Computed values

amorphous InGaZnO4, In atom (neighbours O at 2.13, 2.13, 2.18, 2.20, 2.23 and 2.37 Å; nearest metal Ga at 2.99 Å; 4.37 Å from the defect) at interstitial H (charge 0; as H on metal; nearest metals Zn at 1.7 Å, In at 2.2 Å, Ga at 2.7 Å, Ga at 3.1 Å and Ga at 3.2 Å) by r2SCAN (remark: a learned potential made the glass; the structure isn't a minimum in HSE06; this form is never the stable one in HSE06) → net s spin on the atom (in its PAW sphere) -0.001 electrons, net p spin on the atom (in its PAW sphere) -0.001 electrons, net d spin on the atom (in its PAW sphere) 0.000 electrons